First-principles data

Q: What does harmonic transition-state theory on r2SCAN+rVV10//rev-vdW-DF2 give for the reaction SiH3* → SiH2* + H* on Ir(111) (remark: the same calculation in rev-vdW-DF2 missed its lab check on barriers; no saddle was found on the path)?
A: The log10 of the forward rate constant in s⁻¹ (200 °C) is 13.0, the log10 of the forward rate constant in s⁻¹ (300 °C) is 13.1, the log10 of the forward rate constant in s⁻¹ (400 °C) is 13.1 and the log10 of the backward rate constant in s⁻¹ (300 °C, per site at unit coverages) is 3.0.

Q: What does harmonic transition-state theory on r2SCAN+rVV10//rev-vdW-DF2 give for the reaction Si2H6* + I* → SiH3SiH2* + HI* on Si-terminated tetragonal MoSi2(112) (remark: the same calculation in rev-vdW-DF2 missed its lab check on barriers)?
A: The log10 of the forward rate constant in s⁻¹ (200 °C, per site at unit coverages) is 1.0, the log10 of the forward rate constant in s⁻¹ (300 °C, per site at unit coverages) is 2.9, the log10 of the forward rate constant in s⁻¹ (400 °C, per site at unit coverages) is 4.2 and the log10 of the backward rate constant in s⁻¹ (300 °C, per site at unit coverages) is 8.3.

Task: estimate the harmonic transition-state theory on rev-vdW-DF2 result for the surface reaction Mo(NH)F6(ads) → Mo(HF)NF5(ads) on Mo/N-terminated β-Mo2N(001) (remark: this method missed its lab check on barriers; a reactant or product has no intact minimum; further bonds break past the saddle).
Answer: log10 of the forward rate constant in s⁻¹ (200 °C) 5.4, log10 of the forward rate constant in s⁻¹ (300 °C) 6.8 and log10 of the forward rate constant in s⁻¹ (400 °C) 7.7

Task: estimate the harmonic transition-state theory on r2SCAN+rVV10//rev-vdW-DF2 result for the reaction W(N(CH3)2)2* → W(N(CH3)2)* + N(CH3)2* on Si-terminated tetragonal WSi2(112) (remark: the same calculation in rev-vdW-DF2 missed its lab check on barriers).
Answer: log10 of the forward rate constant in s⁻¹ (200 °C) 9.2, log10 of the forward rate constant in s⁻¹ (300 °C) 10.0, log10 of the forward rate constant in s⁻¹ (400 °C) 10.7 and log10 of the backward rate constant in s⁻¹ (300 °C, per site at unit coverages) 7.0

Task: estimate the harmonic transition-state theory on rev-vdW-DF2 result for the reaction OH* → H* + O* on Al-terminated RuAl(100) (remark: this method missed its lab check on barriers).
Answer: log10 of the forward rate constant in s⁻¹ (200 °C) 4.2, log10 of the forward rate constant in s⁻¹ (300 °C) 5.7, log10 of the forward rate constant in s⁻¹ (400 °C) 6.7 and log10 of the backward rate constant in s⁻¹ (300 °C, per site at unit coverages) 5.3

Q: What does harmonic transition-state theory on RPBE//rev-vdW-DF2 give for the CH3C(CH3)N + O → CH3C(CH2)N + OH reaction with all species adsorbed on Mo(321)?
A: The log10 of the forward rate constant in s⁻¹ (200 °C, per site at unit coverages) is -0.6, the log10 of the forward rate constant in s⁻¹ (300 °C, per site at unit coverages) is 1.7, the log10 of the forward rate constant in s⁻¹ (400 °C, per site at unit coverages) is 3.3 and the log10 of the backward rate constant in s⁻¹ (300 °C, per site at unit coverages) is 2.9.

Task: estimate the harmonic transition-state theory on optB88-vdW//rev-vdW-DF2 result for CH2C* dissociation to CHC* + H* at the (211) surface of rhodium (remark: the same calculation in rev-vdW-DF2 missed its lab check on barriers).
Answer: log10 of the forward rate constant in s⁻¹ (200 °C) 10.2, log10 of the forward rate constant in s⁻¹ (300 °C) 10.6, log10 of the forward rate constant in s⁻¹ (400 °C) 11.0 and log10 of the backward rate constant in s⁻¹ (300 °C, per site at unit coverages) 5.9

Q: What does harmonic transition-state theory on rev-vdW-DF2 give for scission of surface-bound CH3C(C)CHCCH2 into surface-bound CH3C(C)CH and CH2C on Ru(0001) (remark: this method missed its lab check on barriers)?
A: The log10 of the forward rate constant in s⁻¹ (200 °C) is 6.3, the log10 of the forward rate constant in s⁻¹ (300 °C) is 7.5, the log10 of the forward rate constant in s⁻¹ (400 °C) is 8.4 and the log10 of the backward rate constant in s⁻¹ (300 °C, per site at unit coverages) is 5.4.